DFT results

| compound | method | d<sub>NN</sub>(Rh) at the step foot [angstrom] | Bader atomic charge at the step foot [e] | absolute Hirshfeld spin moment at the foot of the step [μ_B] |
|---|---|---|---|---|
| single aluminum adatom at a close-packed step of Rh(100) | DFT (PBEsol) | 2.46 | 1.43 | 0.00 |